Within transition-state theory on r²SCAN+rVV10 (no better than guessing on published processes), the initial uptake of MoCl5 after the inhibitor aniline (100 Pa; a layer with a one-molecule gap in each cell wherever it stays) on bare TiN(100) vs. amorphous SiO2 (4.1 OH nm⁻²) (P_prec = 10 Pa) (remark: this method missed its lab check on sticking probabilities; first steps on ideal surfaces, not a film's selectivity; one patch of a glass that a learned potential made; the slab has a lower form; this approach missed its lab check on selectivity; uptake on SiO2 may be too low; uptake on TiN(100) is rough) is found to have a log₁₀(r(TiN(100))/r(SiO2)), T = 250 °C of 1.0, a log₁₀(r(TiN(100))/r(SiO2)), T = 400 °C of 1.8 and a log₁₀(r(TiN(100))/r(SiO2)), T = 550 °C of 2.2.